DFT results

- (2×1) Ge(100) with Cl on every dimer atom, one each, etch step (*Ge)GeCl3 + Br(g) → *Ge• + GeBrCl3(g) (Br• breaking the last Ge-Ge back bond; once the site has reacted with 2 Cl2), surface unit cell of 1.28 nm²: rev-vdW-DF2//r²SCAN+rVV10 (remark: r2SCAN+rVV10 missed its lab check on barriers; includes the strain of a crowded layer; semilocal DFT tends to lower or remove radicals' barriers; without the halogen atom's spin-orbit coupling) transition-state energy (relative to the separated reactants) -0.06 eV
- amorphous SrTiO3, reaction Ti-O + H2 → Ti-H + H-O of one molecule with one Ti-O bond, at one 1.8 Å bond picked as typical, with the attacked Ti bonded to 4 O, and the leaving O to 1 Ti and 4 Sr at angles of 83°, 86°, 106° and 120° to the bond: rev-vdW-DF2 on r²SCAN+rVV10 geometries (remark: barely checked against measurements; a learned potential made the glass; other bonds change too; probably about 0.2 eV too low, to judge by coupled cluster on molecules; the search is unsure in glasses with a metal; reducing the cations instead may be far more favourable; the attacked bond doesn't fully break) transition-state energy (relative to the free gas and the empty glass) 1.87 eV, activation barrier (from the molecule's lowest state beside the bond) 1.96 eV
- amorphous GeS2, reaction S-S + CH3OH → S-OCH3 + H-S of one molecule with one S-S bond, at one 2.05 Å bond picked as typical, with the attacked S bonded to 1 S and 1 Ge, and the leaving S to 1 S and 1 Ge at an angle of 93° to the bond: PBE0-D3(BJ) on r²SCAN+rVV10 geometries (remark: barely checked against measurements; a learned potential made the glass; probably about 0.2 eV too low, to judge by coupled cluster on molecules; the highest of 2 saddles) transition-state energy (relative to the free gas and the empty glass) 2.47 eV, activation barrier (from the molecule's lowest state beside the bond) 2.78 eV
- α-cristobalite SiO2(101) with 4.9 single Si-OH groups per nm², reaction O-W(NtBu)2(NMe2)* + OH → O-W(NtBu)2(OH)* + NMe2 (ligand's substitution by a radical; following O-H* + W(NtBu)2(NMe2)2 → O-W(NtBu)2(NMe2)* + HNMe2; the grafted W is bonded to one O of the surface), surface cell area 1.63 nm²: r²SCAN+rVV10 (remark: not checked against measurements; depends on whether the radical takes a hydrogen bond) transition-state energy (relative to the separated reactants) -1.48 eV, reverse barrier (from the adsorbed products) 0.27 eV